[r2SCAN meta-GGA] Ti2RhPtCu2Al2 in P-4m2: C_abs/V of a small sphere in water (400–700 nm) = 14 μm²/μm³, C_abs/V of a small sphere in water (700–1350 nm) = 3.1 μm²/μm³
[r2SCAN meta-GGA] Ti2MnNiRh2Al2 in #115: C_abs/V of a small sphere in water (400–700 nm) = 8.7 μm²/μm³, C_abs/V of a small sphere in water (700–1350 nm) = 4.0 μm²/μm³
[r2SCAN meta-GGA] Fe2Pd3Pt in #65: C_abs/V of a small sphere in water (400–700 nm) = 12 μm²/μm³, C_abs/V of a small sphere in water (700–1350 nm) = 3.9 μm²/μm³
[r2SCAN meta-GGA] Ca2Zn3Al in #69: C_abs/V of a small sphere in water (400–700 nm) = 38 μm²/μm³, C_abs/V of a small sphere in water (700–1350 nm) = 3.2 μm²/μm³
[r2SCAN meta-GGA] NbMoGe in Pnma: C_abs/V of a small sphere in water (400–700 nm) = 12 μm²/μm³, C_abs/V of a small sphere in water (700–1350 nm) = 5.0 μm²/μm³
[r2SCAN+rVV10] SrMnC in #129: C_abs/V of a small sphere in water (400–700 nm) = 26 μm²/μm³, C_abs/V of a small sphere in water (700–1350 nm) = 8.3 μm²/μm³
[r2SCAN meta-GGA] Y2MgFe2 in P4/mbm: C_abs/V of a small sphere in water (400–700 nm) = 18 μm²/μm³, C_abs/V of a small sphere in water (700–1350 nm) = 5.2 μm²/μm³
[r2SCAN meta-GGA] Nb2V3Ge in P63/mmc: C_abs/V of a small sphere in water (400–700 nm) = 12 μm²/μm³, C_abs/V of a small sphere in water (700–1350 nm) = 3.8 μm²/μm³
[r2SCAN meta-GGA] Ba2Cu4SnSb3 in P-4m2: C_abs/V of a small sphere in water (400–700 nm) = 14 μm²/μm³, C_abs/V of a small sphere in water (700–1350 nm) = 10 μm²/μm³
[r2SCAN meta-GGA] Cs2RbAg2F7 in #139: C_abs/V of a small sphere in water (400–700 nm) = 4.6 μm²/μm³, C_abs/V of a small sphere in water (700–1350 nm) = 43 μm²/μm³
[r2SCAN meta-GGA] Y3Cu2Al4 in #12: C_abs/V of a small sphere in water (400–700 nm) = 20 μm²/μm³, C_abs/V of a small sphere in water (700–1350 nm) = 5.6 μm²/μm³
[r2SCAN+rVV10] PtIn6Bi2 in P-62m: C_abs/V of a small sphere in water (400–700 nm) = 9.9 μm²/μm³, C_abs/V of a small sphere in water (700–1350 nm) = 2.6 μm²/μm³